DFT-r2SCAN predicts that chalcopyrite CuAlS2 (remark: signs depend on the cell's orientation) has an electrons' part of the Pockels coefficient (r41) of 0.55 pm/V and an electrons' part of the Pockels coefficient (r63) of 0.55 pm/V.

r2SCAN with HSE06 band edges gives the point defect Sb_Ge in Mg6GeO8 (space group #225) (in the growth that favours it most) a formation energy with Fermi level in mid gap of 0.35 eV.

r2SCAN with HSE06 band edges predicts that the point defect Ti_Nb in Ba3ZnNb2O9 (space group #164) (in the growth that favours it most) has a formation energy with Fermi level at valence band top (charge -1) of 2.10 eV.

r2SCAN+rVV10 predicts that Cu2HgSnSe4 (space group #31) has a quadrupole coupling size (Hg) of 26.1 MHz and a highest NQR line (Hg) of 13.5 MHz.

DFT-HSE06 gives Cl on S's site in Cs2Ni3S4 (space group P63/mmc) (site 4e at 0 0 0.15) a transition level above valence band (+1/0) of 0.87 eV and a transition level below conduction band (+1/0) of 1.51 eV.

HSE06+SOC gives holes in Cd4ZnO5 (space group R3m) a Seebeck coefficient at 300 K (doping 1e+18 per cm³) of 634 μV/K, a Seebeck coefficient at 300 K (doping 1e+19 per cm³) of 436 μV/K, a Seebeck coefficient at 300 K (doping 1e+20 per cm³) of 240 μV/K and a Seebeck coefficient at 300 K (doping 1e+21 per cm³) of 85 μV/K.

r2SCAN+rVV10 with HSE06 band edges gives monolayer Bi2Te3/graphite (remark: this method failed a lab check: a barrier's change between two contacts, against spectra) an electron barrier of -0.578 eV and a hole barrier of 1.016 eV.

DFT-r2SCAN gives ordered Mg0.5Hg0.5S (space group #122) a hole polaron mass of 1.7 m_e.